First-principles data

According to r²SCAN+SOC, the (110) surface of Sc5SnBi4 (I4/m) (6.6 Å film) has a vacuum work function of 4.29 eV.

According to DFT (r2SCAN), the (100) facet of tetragonal Li2HgSiSe4 (I-42m, No. 121) (14.3 Å thick film) has a VBM depth below vacuum of 5.17 eV.

According to DFT-PBEsol, a slab cut parallel to the (11-20) plane of titanium tin nitride Ti2SnN (thickness: approx. 8 Å, indexing: ordered cell) has a length of lattice vector a of 5.324 Å, a b lattice parameter of 7.062 Å, a mean nearest-neighbor separation of 2.207 Å and a thickness t measured between outermost atomic centres of 6.600 Å.

According to hybrid DFT (HSE06), tetragonal lanthanum cobalt antimonide LaCoSb2 (P4/nmm, No. 129) has a DOS within ~0.2 eV of E_F of 0.275 states/eV per atom, a spin polarization near the Fermi level of 3.28 % and a maximum atom-resolved spin moment of 1.904 μ_B.

At the HISS level, the (100) facet of tetragonal sodium strontium cobalt oxide Na2SrCoO4 (I-4, No. 82) (5.7 Å thick film) shows a computed band gap E_g of 3.21 eV.

According to optB86b-vdW, a sheet of Y2CI2 (P-3m1) (1 layer) has a VBM depth below vacuum of 5.22 eV.

According to hybrid DFT (HSE06), selenium replacing oxygen (Se_O) (site 1 of 3) in monoclinic LaB3O6 (C2/c, No. 15) (sublattice concentration 1/36) has a length of lattice vector a of 10.28 Å, a b lattice parameter of 8.195 Å, a length of lattice vector c of 6.779 Å, an average of the 2 shortest interatomic distances from the doping site of 2.012 Å and a volume change per atom of 4.403 %.

According to DFT (r2SCAN), the (010) surface of SrY2Ni4Ga2 (C2/m) (6.1 Å film) has a surface energy per unit area of 1.38 J/m2.

At the PET-MAD-S 1.6 (machine-learned potential) level, the (11-20) surface of Pd2AsTe (P-6m2) (7.9 Å film) shows a surface energy per unit area of 0.58 J/m2.

At the DFT (r2SCAN) level, tetragonal Rb2K2Mg4BiSb3 (I4mm, No. 107) shows a ρ of 3.794 g cm⁻³, a mean nearest-neighbor separation of 3.185 Å, a length of lattice vector a of 6.890 Å, a length of lattice vector c of 16.98 Å, an average distance from Bi to its 4 nearest neighbors of 2.987 Å and an average distance from Sb to its 4 nearest neighbors of 2.928 Å.

At the DFT (r2SCAN) level, hexagonal ordered Ta0.875Nb0.125N (P-6m2, No. 187) shows a ΔH_f of -1.25 eV atom⁻¹.

According to DFT (r2SCAN), a neutral N interstitial in Sc2InAl3N6 (P-3m1) (48-atom cell) has a max. displacement of host atoms of 0.565 Å.

According to DFT (r2SCAN), antimony replacing selenium (Sb_Se) (site 1 of 3) in wurtz-stannite MgCu2SiSe4 (sublattice concentration 1/16) has an energy of substitution of 2.05 eV.

According to DFT (r2SCAN), tetragonal BaAg2BSe4 (I-42m, No. 121) has a V/N of 23.6 Å³ per atom.

According to DFT (r2SCAN), rhombohedral magnesium manganese fluoride MgMn2F6 (R-3, No. 148) has a maximum atom-resolved spin moment of 4.367 μ_B.

At the optB88-vdW level, a neutral tellurium-on-sulfur antisite (Te_S) (next to 4 Cd) in trigonal Cd3ZnS3Te (P3m1, No. 156) (32-atom cell, chemical potentials of the pure elements) (remark: doubtful: it includes the strain energy of another functional's geometry) shows an E_f of 1.17 eV.